When the gas-phase protolysis MnCp2 + CH3SH → Mn(CH3S)Cp + CpH is calculated with ωB97X-D3(BJ) (remark: a ground state's spin is unsure), the length of the first reactant's manganese–carbon bond undergoing reaction is 2.39 Å, the Mayer bond order of the first reactant's reacting manganese–carbon bond is 1.41 and the Hirshfeld charge of Mn in the first reactant is 0.37 e.